Computed values

compound & case & theory & remark & result \\
\hline
clean surface of InGaZnO4 in the amorphous phase & C atom (bonded to H, 2 C and Pt; one of 3 alike) of intact adsorbed Pt(MeCp)Me3, coverage 0.86 per nm² & HSE06 ΔSCF on r2SCAN+rVV10 geometries & its lab check passed, but had no case like this; one small patch, and a learned potential made the glass & core-level C 1s binding energy (from the vacuum level of the adsorbate-free surface, calibrated to one measured line) 290.89 eV \\
gas-phase reaction SiMe2(NH2)2 → SiMe(NH2)2 + Me & - & ωB97M-V//PBE0-D3(BJ) & - & bond dissociation enthalpy at 298 K 396.8 kJ/mol; Gibbs energy of reaction at 298 K and 1 bar 345 kJ/mol; Gibbs energy of reaction at 500 K and 1 bar 309 kJ/mol; Gibbs energy of reaction at 700 K and 1 bar 275 kJ/mol \\
amorphous Al2O3 with 7.2 OH/nm² & reaction O-H* + WF6 → O-WF5* + HF, 1.11 nm² cell & r2SCAN+rVV10 & one patch of a glass that a learned potential made; other bonds change too; the slab has a lower form & length of the new W-O bond in the product 1.81 Å \\
reaction Mo(N(CH3)2)2* → Mo(CH3NCH2)(N(CH3)2)* + H* on Si-terminated hexagonal MoSi2(10-11) & - & r2SCAN+rVV10//rev-vdW-DF2 & this method puts whole depositions too far uphill & reaction energy (each species adsorbed separately) -0.13 eV \\
adsorbed CH2C on Rh(211) & - & rev-vdW-DF2 & this method missed its lab check & formation energy (against CH4(g) and H2(g)) 1.44 eV \\
layered hexagonal AlN alloyed with Ga (33.3% of the cation sublattice), flat layers imposed & stress-free, one quasi-random Al32Ga16N48 cell & r2SCAN+rVV10 & - & lattice constant a 3.294 Å; lattice constant c 4.316 Å \\
wurtzite GaN with B on 25% of the cation sites & stress-free, one quasi-random Ga36B12N48 cell & GGA-PBEsol & not checked against measurements & electromechanical coupling kt² 0.0 % \\
EI fragmentation GeCl2(NH3) + e⁻ → [NH3]⁺ + GeCl2 + 2e⁻ (gas phase) & - & r2SCAN-D4//ωB97X-D3(BJ) & not checked against measurements & thermochemical threshold energy at 0 K 10.82 eV \\
initially unpassivated molybdenum (100) surface with chlorine adsorbed to an areal density of 5.1 atoms/nm² & 0.79 nm² cell & RPBE//r2SCAN+rVV10 & a rebuilt layer, which a real surface needn't reach; r2SCAN+rVV10 missed its lab check on level shifts; r2SCAN+rVV10's magnetism here may be an artefact & work function 4.81 eV; change in work function from the unmodified surface 0.90 eV \\
wurtzite AlN co-doped with Li (12.5% of cation sites) and P (12.5% of cation sites) & stress-free, one quasi-random Al36Li6P6N48 cell, single domain & r2SCAN+rVV10 & not checked against measurements & elastic constant C11 327 GPa; elastic constant C12 113 GPa; elastic constant C13 100 GPa; elastic constant C33 270 GPa; elastic constant C44 101 GPa \\
Cu(hfac)2 adsorbed on Cu(111) & hfac: hexafluoroacetylacetonate & rev-vdW-DF2 & this method missed its lab check & adsorption energy (negative if bound) -1.65 eV; formation energy (against Cu(s), H2O(g), CH4(g), HF(g) and H2(g)) 18.89 eV \\
hydroxylated m-HfO2(-111) with 2.3 terminal and 2.3 bridging OH groups per nm² & band of the Hf-O stretch of OH bonded to Hf (one mode per cell) at the reacting site before the step O-H* + Hf(OMe)4 → O-Hf(OMe)3* + MeOH, 1.3 nm² cell & r2SCAN+rVV10 & not checked against measurements; less sure, as it couples to atoms that were held & infrared intensity (per cell, field normal to the surface) 26 km/mol \\